{"compound": "TaNb5N6", "space_group": "P-6", "method": "DFT-PBEsol", "cell volume per atom [Å^3/atom]": 11.2}
{"compound": "TiMnS4", "space_group": "P21/c, No. 14", "method": "WC", "remark": "doubtful: it includes the strain energy of another functional's geometry", "formation enthalpy [eV/atom]": -0.76}